According to DFT-PBEsol, tetragonal CdHg$_2$Te$_3$ (I-4m2) has a volume of 34.4 Å³/atom.
At the TASK level, orthorhombic HfNi$_5$ (Cmmm) ((100) biaxial strain, ε$_∥$ = +3%, ε$_⊥$ = 0) (remark: doubtful: the average over energy may be far from the value at the Fermi level itself, and can even change the other way) shows a density of states within about 0.2 eV of the Fermi level of 0.997 states/eV per atom.
According to DFT (r2SCAN), Ga2Al3N5 (R3m) (-3.6% biaxial strain in the (0001) plane) has a lattice constant a of 3.015 Å, a lattice constant c of 38.85 Å, a density of 4.730 g/cm³, a mean distance to the nearest neighbour of 1.867 Å, a shortest distance from N to its first shell of neighbours of 1.855 Å and a longest distance from N to its first shell of neighbours of 1.946 Å.
At the DFT-PBEsol level, monoclinic Lu$_2$NbBiO$_8$ (C2) shows a transverse speed of sound in a polycrystal of 2.330 km/s and an elastic Debye temperature of 339.6 K.
At the DFT-PBEsol level, orthorhombic HgCd$_2$Te$_3$ (Pmn2$_1$) shows a volume of 34.3 Å³/atom.
At the DFT-PBEsol level, orthorhombic BaZn (Cmcm) shows an electron-phonon coupling constant λ of 0.636 and an electrons' mean free path at 300 K of 3.400 nm.
At the DFT (r2SCAN) level, trigonal CaLa$_2$Se$_3$ (P-3m1) (at the lattice parameters of BaLa$_2$Se$_3$) shows a resistivity from phonons at 300 K (in the basal plane) of 57.75 μΩ cm, a resistivity from phonons at 300 K (along c) of 786.6 μΩ cm, an electron-phonon coupling constant λ of 0.388 and an electrons' mean free path at 300 K of 4.417 nm.
According to hybrid DFT (HSE06), rhombohedral Ti$_3$Te$_4$ (R-3m) has a largest spin moment on one atom of 1.555 μB.